First-principles data

Within HSE06, Ga4InSb5 (Imm2) is found to have a heat of formation of -0.24 eV/atom. Cs2TlVSe4 (I-42m) (at 1 GPa) was studied in GW (G₀W₀@r2SCAN), where its calculated E_gap equals 2.96 eV. Within LDA, Al4N3P (P-43m) (at 8 GPa) is found to have a mean atomic volume of 11.8 Å3/atom. Hf3P4Sc (P3m1) was studied in TM, where its heat of formation equals -1.40 eV/atom. K3S2SbSe2 (Fmm2) was studied in r2SCAN, where its direction-averaged hole mass mh (harmonic mean) equals 1.315 m_0 and its highest Gamma-point phonon wavenumber of the calculated cell equals 367.9 cm-1. Within PBEsol, Ge2LuSc (Amm2) is found to have a mean atomic volume of 19.5 Å3/atom. Within GW (G₀W₀@PBE), K2ZrBr5I (I4mm) is found to have a calculated E_gap of 4.52 eV. Within RPA@PBEsol, ScTiRuFe (F-43m) (remark: doubtful: it includes the strain energy of another functional's geometry) is found to have a heat of formation of -0.37 eV/atom. Within BLYP, HfAg2 (P4/nmm) (remark: doubtful) is found to have a density of states within about 0.2 eV of the Fermi energy of 0.388 states/eV per atom. NbPt2 (Immm) (+3% shear deformation between [100] and [001]) was studied in BLYP, where its density of states within about 0.2 eV of the Fermi energy equals 0.641 states/eV per atom, its ⟨vF⟩ equals 5.567 10⁵ m/s, its strain-induced change in total energy equals 2.966 meV per atom and its shearing stress equals 1.846 GPa. I6VZr (P-31m) was studied in rVV10 (remark: not the ground state), where its B0 equals 16 GPa. LaPRu (P6_3/mmc) was studied in SevenNet-0 (machine-learned potential), where its heat of formation equals -0.93 eV/atom. CuInY (P6_3/mmc) was studied in PET-OMAD-S (machine-learned potential), where its heat of formation equals -0.40 eV/atom. MoO12W3 (Pm) was studied in HISS, where its highest Gamma-point phonon wavenumber of the calculated cell equals 1113 cm-1. Within PBEsol, CTiV (Pmn2_1) is found to have a B0 of 226 GPa. Within HSE12s, MgPtCuGa (F-43m) is found to have a lowest optical phonon frequency at Γ (imaginary shown as negative) of 92.51 cm-1.